First-principles data

LiCuO2 in C2/m, (100)-oriented surface, 5.0 Å film by PBEsol -> average nearest-neighbor distance 1.893 Å, height difference between the highest and lowest nuclei in the film 3.079 Å, minimum interatomic distance 1.831 Å
rock salt vanadium(IV) carbide in Fm-3m, (001)-oriented surface, 12.5 Å film by PBE -> average nearest-neighbor distance 2.020 Å, height difference between the highest and lowest nuclei in the film 10.49 Å, minimum interatomic distance 1.929 Å
SiCO4 in C2221 by HSE06 -> calculated bandgap energy 8.38 eV
NbReSi in P31m by LAK -> density of states N(E) averaged over approximately EF ± 0.4 eV 0.526 states/eV per atom
ordered Ga0.375Al0.625As in Cm by PBE -> heat of formation -0.43 eV/atom
Pt3NiSi4 in Pm, Al substituting for Si (next to 2 Ni and 4 Pt), 1 in 16 by PET-MAD-S 1.6 (machine-learned potential) -> ΔE_sub -0.70 eV
PtNiGe2 in P2_1/m, (010)-oriented surface, 7.2 Å film by PBEsol -> γ_surf 1.56 J m-2
LaYTa2O8 in P2, W dopant on a Ta site (site 1 of 2), 1 in 4 by PBEsol -> calculated maximum bandgap in the neighbourhood of the Fermi energy 3.051 eV, calculated energy separation between the highest filled and lowest empty states 0.072 eV